r2SCAN run on Ca2GaVO6 [P21/c] (remark: without LO-TO splitting) finished: highest-frequency Γ mode without LO–TO splitting = 799 1/cm
r2SCAN run on Na2PtSe2 [Cmc21] (remark: without LO-TO splitting) finished: highest-frequency Γ mode without LO–TO splitting = 227 1/cm
r2SCAN run on monocalcium aluminate [P63] (remark: without LO-TO splitting) finished: highest-frequency Γ mode without LO–TO splitting = 895 1/cm
r2SCAN+U run on MgNiPt2O6 [Cmmm] (remark: without LO-TO splitting) finished: highest-frequency Γ mode without LO–TO splitting = 745 1/cm
r2SCAN run on Ag2ScAlO4 [P-3m1] (remark: without LO-TO splitting) finished: highest-frequency Γ mode without LO–TO splitting = 730 1/cm
r2SCAN run on lanthanum oxytelluride [I4/mmm] (remark: without LO-TO splitting) finished: highest-frequency Γ mode without LO–TO splitting = 416 1/cm
r2SCAN run on Ba5SrO6 [C2/m] (remark: without LO-TO splitting) finished: highest-frequency Γ mode without LO–TO splitting = 395 1/cm
r2SCAN run on SrVOF5 [Pbcm] (remark: without LO-TO splitting) finished: highest-frequency Γ mode without LO–TO splitting = 1082 1/cm
r2SCAN run on Zn4OF6 [P42/nmc] (remark: has imaginary modes; without LO-TO splitting) finished: highest-frequency Γ mode without LO–TO splitting = 560 1/cm
r2SCAN+rVV10 run on NaBrO2·3H2O [P-1] (remark: without LO-TO splitting) finished: highest-frequency Γ mode without LO–TO splitting = 3547 1/cm
r2SCAN run on U2TiS5 [Pnma] (remark: has imaginary modes; without LO-TO splitting) finished: highest-frequency Γ mode without LO–TO splitting = 344 1/cm
r2SCAN run on KNaPrTaO5 [P4/nmm] (remark: without LO-TO splitting) finished: highest-frequency Γ mode without LO–TO splitting = 825 1/cm
r2SCAN+U run on vanadium dioxide [Pmma] (remark: has imaginary modes; without LO-TO splitting) finished: highest-frequency Γ mode without LO–TO splitting = 819 1/cm [measured: VO2 (low-temperature phase, P21/c): highest zone-centre phonon = 710 cm⁻¹ (infrared-active, E perpendicular to a_m, infrared spectroscopy)]
r2SCAN+U run on Ba6Y2Fe4O15 [P2/c] (remark: without LO-TO splitting) finished: highest-frequency Γ mode without LO–TO splitting = 778 1/cm
r2SCAN+U run on ZnMnO(AsO4) [Pnma] (remark: without LO-TO splitting) finished: highest-frequency Γ mode without LO–TO splitting = 907 1/cm
r2SCAN run on Hf3Pd4Bi2Sb2 [I-42m] (remark: without LO-TO splitting) finished: highest-frequency Γ mode without LO–TO splitting = 197 1/cm
r2SCAN run on BeSnAsP [Cc] (remark: without LO-TO splitting) finished: highest-frequency Γ mode without LO–TO splitting = 559 1/cm
r2SCAN+rVV10 run on Ba2SrBi2 [P-3m1] (remark: without LO-TO splitting) finished: highest-frequency Γ mode without LO–TO splitting = 104 1/cm
r2SCAN+U run on BiFeO4 [I41md] (remark: without LO-TO splitting) finished: highest-frequency Γ mode without LO–TO splitting = 683 1/cm
r2SCAN run on NiCu3 [Pm-3m] (remark: without LO-TO splitting) finished: highest-frequency Γ mode without LO–TO splitting = 270 1/cm
r2SCAN run on Sr4Zr3O10 [I4/mmm] (remark: has imaginary modes; without LO-TO splitting) finished: highest-frequency Γ mode without LO–TO splitting = 762 1/cm
r2SCAN run on Ca3GeSi2O9 [P-1] (remark: without LO-TO splitting) finished: highest-frequency Γ mode without LO–TO splitting = 1038 1/cm
r2SCAN+U run on Ba4YMn3O12 [R-3m] (remark: without LO-TO splitting) finished: highest-frequency Γ mode without LO–TO splitting = 750 1/cm
r2SCAN run on Ca3Zn2P4 [C2/m] (remark: without LO-TO splitting) finished: highest-frequency Γ mode without LO–TO splitting = 429 1/cm
r2SCAN run on CuMgRhO4 [Imma] (remark: without LO-TO splitting) finished: highest-frequency Γ mode without LO–TO splitting = 643 1/cm
r2SCAN+rVV10 run on Tl2TeCl6 [Fm-3m] (remark: has imaginary modes; without LO-TO splitting) finished: highest-frequency Γ mode without LO–TO splitting = 305 1/cm
r2SCAN run on MgAlO(AsO4) [C2/c] (remark: has imaginary modes; without LO-TO splitting) finished: highest-frequency Γ mode without LO–TO splitting = 914 1/cm
r2SCAN+U run on Rb2NaMnF6 [I4/mmm] (remark: without LO-TO splitting) finished: highest-frequency Γ mode without LO–TO splitting = 554 1/cm
r2SCAN+rVV10 run on K2BeI4 [P21/m] (remark: has imaginary modes; without LO-TO splitting) finished: highest-frequency Γ mode without LO–TO splitting = 426 1/cm
r2SCAN+rVV10 run on Bi2Sn3Se6 [R-3m] (remark: without LO-TO splitting) finished: highest-frequency Γ mode without LO–TO splitting = 174 1/cm
r2SCAN run on BaSbO2F [Cmcm] (remark: has imaginary modes; without LO-TO splitting) finished: highest-frequency Γ mode without LO–TO splitting = 656 1/cm
r2SCAN+rVV10 run on MnGeOSe [P4/nmm] (remark: has imaginary modes; without LO-TO splitting) finished: highest-frequency Γ mode without LO–TO splitting = 833 1/cm